Simulation summary

Q: What does r²SCAN give for Al₂Cu₄Ba (space group I4/mcm)?
A: The interband imaginary permittivity ε″ at 3 eV is 11 and the interband imaginary permittivity ε″ at 5 eV is 4.9.

Q: What does r²SCAN give for ZnPtMn₂ (space group F4̄3m)?
A: The interband imaginary permittivity ε″ at 3 eV is 17 and the interband imaginary permittivity ε″ at 5 eV is 6.7.

Q: What does r²SCAN give for perovskite-type Rh₃HoB?
A: The interband imaginary permittivity ε″ at 3 eV is 14 and the interband imaginary permittivity ε″ at 5 eV is 11.

Q: What does r²SCAN give for RuHf₆As₂ (space group P6̄2m)?
A: The interband imaginary permittivity ε″ at 3 eV is 15 and the interband imaginary permittivity ε″ at 5 eV is 12.

Task: estimate the r²SCAN result for HfV3B4 (space group Pmm2).
Answer: interband imaginary permittivity ε″ at 0.5 eV 44, interband imaginary permittivity ε″ at 0.75 eV 42, interband imaginary permittivity ε″ at 1 eV 40, interband imaginary permittivity ε″ at 1.25 eV 34, interband imaginary permittivity ε″ at 1.5 eV 26 and interband imaginary permittivity ε″ at 2 eV 20

Task: estimate the r2SCAN+rVV10 result for Ba2ZnInN (space group P21/m).
Answer: interband imaginary permittivity ε″ at 0.5 eV 23, interband imaginary permittivity ε″ at 0.75 eV 23, interband imaginary permittivity ε″ at 1 eV 13, interband imaginary permittivity ε″ at 1.25 eV 9.7, interband imaginary permittivity ε″ at 1.5 eV 6.3 and interband imaginary permittivity ε″ at 2 eV 8.3

Q: What does r²SCAN give for ZnAg₃ (space group P6₃/mmc)?
A: The interband imaginary permittivity ε″ at 3 eV is 2.8 and the interband imaginary permittivity ε″ at 5 eV is 4.1.

Task: estimate the r²SCAN result for YMg4Ag5 (space group P4/mmm).
Answer: interband imaginary permittivity ε″ at 0.5 eV 84, interband imaginary permittivity ε″ at 0.75 eV 30, interband imaginary permittivity ε″ at 1 eV 16, interband imaginary permittivity ε″ at 1.25 eV 12, interband imaginary permittivity ε″ at 1.5 eV 8.9 and interband imaginary permittivity ε″ at 2 eV 10